Computed values

[PBE] zinc thioindate (ZnIn₂S₄) (space group I4̄2d): density = 4.17 g/cm³, energy above competing phases = 56 meV/atom, cohesive energy = 3.15 eV/atom [experiment: ZnIn2S4 ((III)a layered polytype, R3m): density = 4.38 g/cm³]
[r2SCAN+rVV10] Tl₃W₂Cl₉ (space group R3m): density = 6.14 g/cm³, energy above competing phases = 36 meV/atom, cohesive energy = 3.68 eV/atom
[r2SCAN+rVV10] AgBiSe2 (space group P-3m1): density = 7.96 g/cm³, energy above competing phases = 27 meV/atom, cohesive energy = 3.08 eV/atom [experiment: AgBiSe2 (room-temperature phase, hexagonal, P-3m1): density = 7.94 g/cm³ (298 K, X-ray)]
[PBE] Na2S2O7 (space group P1): density = 2.38 g/cm³, energy above competing phases = 19 meV/atom, cohesive energy = 4.32 eV/atom [experiment: Na2S2O7 (P-1): density = 2.658 g/cm³ (298 K)]
[r2SCAN] MnV2N3 (space group P-62m): density = 6.47 g/cm³, energy above competing phases = 121 meV/atom, cohesive energy = 5.47 eV/atom, states at Fermi level = 0.27 per eV per atom
[r2SCAN] LiLa₂FeO₆ (space group C2/m): density = 6.47 g/cm³, energy above competing phases = -73 meV/atom, cohesive energy = 5.89 eV/atom
[PBE] Mn₃Co₃NiSn (space group Pmm2): density = 8.42 g/cm³, energy above competing phases = 42 meV/atom, cohesive energy = 4.38 eV/atom, states at Fermi level = 0.40 per eV per atom
[r2SCAN+U] Rb₂CoFeO₄ (space group Pc): density = 4.31 g/cm³, energy above competing phases = 5 meV/atom
[r2SCAN+rVV10] strontium metaborate (SrB₂O₄) (space group C2): density = 3.41 g/cm³, energy above competing phases = 32 meV/atom, cohesive energy = 6.65 eV/atom
[r2SCAN+rVV10] ordered KCd₀.₅Zn₀.₅P (space group Ibam): density = 3.73 g/cm³, energy above competing phases = 33 meV/atom, cohesive energy = 2.49 eV/atom
[r2SCAN+D4] As₃OS₅I (space group P1̄): density = 3.15 g/cm³, energy above competing phases = 119 meV/atom
[r2SCAN] Fe₃Ga₂Ge (space group P6/mmm): density = 7.15 g/cm³, cohesive energy = 4.02 eV/atom, states at Fermi level = 0.407 per eV per atom
[r2SCAN+rVV10] perovskite YRuO₃: density = 6.98 g/cm³, energy above competing phases = 63 meV/atom, cohesive energy = 6.41 eV/atom
[r2SCAN] BaBe₄O₅ (space group Cmm2): density = 3.73 g/cm³, energy above competing phases = 78 meV/atom, cohesive energy = 6.02 eV/atom
[r2SCAN] Y₂ZnPbBi (space group R3̄m): density = 8.07 g/cm³, energy above competing phases = 0 meV/atom, cohesive energy = 3.74 eV/atom, states at Fermi level = 0.15 per eV per atom
[PBE] dibarium silicate (Ba₂SiO₄) (space group Cmc2₁): density = 4.90 g/cm³, energy above competing phases = 72 meV/atom, cohesive energy = 5.88 eV/atom [experiment: Ba2SiO4 (Pnma): density = 5.48 g/cm³ (Eu2+-activated phosphor)]